Calculated properties

InOTi3 [Cmmm, #65]
functional: DFT (PBEsol)
DOS near EF (about ±0.2 eV): 0.719 states/eV per atom
VRH shear modulus G: 52.57 GPa
E_Hill: 139.9 GPa
ν_VRH: 0.331
longitudinal acoustic velocity (polycrystalline average): 5.816 km/s
S-wave velocity of the polycrystalline material: 2.925 km/s

Ga6LaPd [P4/mmm, #123]
functional: DFT (LDA)
remark: doubtful: it includes the strain energy of another functional's geometry
formation enthalpy: -0.57 eV atom⁻¹

MgNbPt2 [P4/mmm, #123]
functional: DFT (r2SCAN)
DOS near EF (about ±0.2 eV): 0.371 states/eV per atom
average Fermi velocity: 6.230 10⁵ m/s
intraband plasma frequency ωp (isotropic average): 5.542 eV
intraband plasma frequency ωp (E ∥ ab): 5.506 eV
c-axis unscreened plasma energy: 5.613 eV
ρ0λ averaged over transport directions: 12.86 10⁻¹⁶ Ω m²

Au2MgTa [I4/mmm, #139]
functional: DFT (r2SCAN)
ρλ figure of merit for basal-plane transport: 12.25 10⁻¹⁶ Ω m²
ρλ along the c-axis: 12.25 10⁻¹⁶ Ω m²

B4ScTi [P6/mmm, #191]
functional: PET-MAD-S 1.6 (machine-learned potential)
bulk modulus: 187 GPa

AgLaLu4S8 [R3m, #160]
functional: DFT (PBEsol)
remark: without LO-TO splitting
highest phonon wavenumber at q = 0 (without LO–TO splitting): 341 cm^-1

As2CaIr2 [I4/mmm, #139], on the lattice of SrIr2As2
functional: hybrid DFT (HSE06)
wavenumber of the lowest-lying optical phonon at the Brillouin zone centre (negative if imaginary): 76.37 cm^-1

GaV [Cmmm, #65]
functional: LAK
formation enthalpy: -0.26 eV atom⁻¹